Computed values

Calculations on B₂TeO₆ [P2₁/c, #14] with DFT (r2SCAN) yield a static dielectric constant κ of 6.3.
Calculations on Cd(IO₃)₂ [P2₁/c, #14] with r2SCAN+D4 yield a calculated band gap of 3.31 eV.
With r2SCAN, for the best-conducting or the mean polarisation, we obtain for YZr₂S₄ [C2/m, #12] a first plasmon energy E_p (best-conducting or mean polarisation) of 2.36 eV.
Calculations on Ra10V6O25 [P-6] with DFT (r2SCAN) yield a calculated band gap of 2.36 eV.
Calculations on GeO₂ [Pa3̄, #205] with r2SCAN, of the electrons alone, at long wavelengths yield a refractive index (RI) of 2.207 and a n_max − n_min of 0.000. When GeO2 (amorphous) is measured, the refractive index is 1.607 (at 589 nm). When GeO2 (hexagonal, P3121) is measured, the size of the birefringence is 0.04.
With optB86b-vdW, we obtain for KNbOBr₄ [C2, #5] a cell volume per atom of 27.1 Å^3/atom.
Calculations on SrBiI [I4/mmm] (wavelength: 633, thickness: 10) with DFT (PBEsol) yield a lowest principal plasma energy of 0.43 eV, an optical reflectance for 633 nm light of 64 %, a plasmonic quality factor −ε_1/ε_2 at 633 nm of 0.00, a L* colour parameter of 64, a CIE a* of 27 and a CIELAB b* of 18.
With r2SCAN+rVV10, we obtain for K3AuSn4 [Pmmn] a calculated min. direct gap of 0.61 eV.